HISS gives a regular Hf atom (as a self-trapping site) near the interface of amorphous HfO2 on amorphous InGaZn4O7 (3.4 Å into the amorphous HfO2 from interface 2, at a site bonded to 6 O, Fermi level at the VBM of amorphous InGaZn4O7) (remark: one site in one model; not checked against measurements) a formation energy for charge 0 with the neutral as-built site as zero of 0.00 eV. HSE06 predicts that a regular Si atom (as a self-trapping site) near the interface of SiO2 on Si(001) (model 3) (3.4 Å into the amorphous SiO2 from interface 2, at a site bonded to 4 O, Fermi level at the VBM of Si) (remark: one site in one model; not checked against measurements) has a formation energy for charge 0 with the neutral as-built site as zero of 0.00 eV. HISS gives a regular Si atom (as a self-trapping site) near the interface of La-doped HfO2/SiO2 on Si(001) (2.0 Å into the amorphous SiO2 from interface 4, the lower (001) face of Si against SiO2, at a site bonded to 4 O, Fermi level at the VBM of Si) (remark: one site in one model; not checked against measurements) a formation energy for charge 0 with the neutral as-built site as zero of 0.00 eV. HISS predicts that a regular Si atom (as a self-trapping site) near the interface of HfO2/SiO2 on Si0.75Ge0.25(001) strained to Si (2.4 Å into the amorphous SiO2 from interface 1, the upper (001) face of Si0.75Ge0.25 against SiO2, at a site bonded to 4 O, Fermi level at the VBM of Si0.75Ge0.25) (remark: one site in one model; not checked against measurements) has a formation energy for charge 0 with the neutral as-built site as zero of 0.00 eV.